formula & case & method & remark & result \\
\hline
Σ13 (31-40) twin boundary in WC-type WC & - & r2SCAN & not checked against measurements & work of separation per unit area 4.86 J/m^2 \\
α-cristobalite SiO2(101) with 2.4 OSiMe3 and 2.4 OH per nm² & etch step (*O)Si(CH3)3 + SF4(g) → (*O)SiF(CH3)2 + CH3(SF3)(g) (SF4 replacing CH3), 1.63 nm² cell & ωB97M-V//r²SCAN+rVV10 with a CCSD(T) cluster correction & not checked against measurements; a better way to the gas may need less & desorption energy of the gaseous reaction product 0.61 eV \\